DFT results

| Crystal | Space group | Functional | Remark | Heat of formation [eV/atom] | measured |
|---|---|---|---|---|---|
| InTlCa2Br5Cl | P1 | MACE-MPA-0 (machine-learned potential) | - | -1.73 | - |
| Al6BAs7 | R3m | N12 | - | -0.19 | - |
| Ba2Sr2Ti2Se5S3 | P1 | DFT-LDA | doubtful: it includes the strain energy of another functional's geometry | -1.87 | - |
| LaYRu4 | F-43m | GGA-PBEsol | - | -0.12 | - |
| alpha-As2Te3 | C2/m | r2SCAN+D3(BJ) | - | 0.00 | formation enthalpy -38 kJ/mol |
| CrHgF6 | R-3 | r2SCAN+rVV10 | - | -2.34 | - |
| Al2Cu2STe3 | C2 | r2SCAN+D3(BJ)-ATM | doubtful: it includes the strain energy of another functional's geometry | -0.52 | - |
| SnMgCa | P63mc | rMS-RPBEl | doubtful: it includes the strain energy of another functional's geometry | -0.50 | - |
| Pb4S3Te | Cmmm | HSE06 hybrid DFT | - | -0.51 | - |
| In2Rh | Fm-3m | GGA-PBEsol | - | -0.29 | - |
| Zn2La2AsP | C2/m | r2SCAN meta-GGA | - | -0.99 | - |
| Hg4SSeTe2 | R3m | PET-OMat-S (machine-learned potential) | - | -0.13 | - |
| CuBSe2 | C2/m | GGA-PBEsol | - | -0.07 | - |
| AuRbCsCl | F-43m | GGA-PBEsol | - | -1.02 | - |
| VCsS2 | C2/c | r2SCAN meta-GGA | - | -1.36 | - |
| Al2CuBa2 | R-3m | optB88-vdW | - | -0.25 | - |